Simulation summary

formula, case, method, remark, surface reaction barrier starting from the adsorbed state [eV], transition-state energy relative to the separated reactants [eV]
"methylated amorphous SiO2 (a model of SiOCH), with 2.8 Si-CH3 and 1.4 OH per nm²", "reaction O-H* + MoCp2H2 → O-MoH2(C5H5)* + CpH (MoCp2H2 = bis(cyclopentadienyl)dihydridomolybdenum), 1.45 nm² cell", rev-vdW-DF2//r²SCAN+rVV10, r2SCAN+rVV10 missed its lab check on barriers; one patch of a glass that a learned potential made; the slab may have a lower form, 1.71, 0.90